First-principles data

Task: estimate the LDA result for VReAs (space group P4/nmm).
Answer: density of states within about 0.4 eV of the Fermi energy 0.717 states/eV per atom

Task: estimate the PBEsol+SOC result for GaAl3Cu4Ge4 (space group I4mm, No. 107).
Answer: density of states within about 0.4 eV of the Fermi energy 0.304 states/eV per atom

Q: What does HSE06 give for NbTaAsP (space group Imm2, No. 44)?
A: The density of states within about 0.4 eV of the Fermi energy is 0.132 states/eV per atom.

Q: What does PBEsol give for GaCo2Y2 (space group Immm, No. 71)?
A: The density of states within about 0.4 eV of the Fermi energy is 0.915 states/eV per atom.

Task: estimate the r2SCAN result for MoMn2 (space group Fmmm, No. 69) (remark: doubtful).
Answer: density of states within about 0.4 eV of the Fermi energy 0.880 states/eV per atom, electron spin polarization in an energy window around EF -33.71 % and maximum spin magnetic moment on a single atom 3.305 μB

Task: estimate the TM result for A15 GaMo3.
Answer: density of states within about 0.4 eV of the Fermi energy 0.435 states/eV per atom

Task: estimate the HSE06 result for Ta2NbRu6Pt3 (space group C2/m) (at 2 GPa).
Answer: density of states within about 0.4 eV of the Fermi energy 0.469 states/eV per atom

Task: estimate the vdW-DF result for InAl2Co6Hf3 (space group Immm, No. 71).
Answer: density of states within about 0.4 eV of the Fermi energy 0.539 states/eV per atom, electron spin polarization in an energy window around EF 34.98 % and maximum spin magnetic moment on a single atom 0.582 μB